First-principles data

Within DFT-r2SCAN, oxygen vacancy near the a-HfO2/a-In2O3 interface (4-coordinated site (all Hf) in amorphous HfO2, 4.1 Å away from interface 1) (remark: one site in one model; shallow levels aren't counted; the defect moves or rebonds away from this site; a lower structure may be missing) is found to have a thermodynamically stable charge state for all Fermi levels in the gap of amorphous In2O3 of 2 e.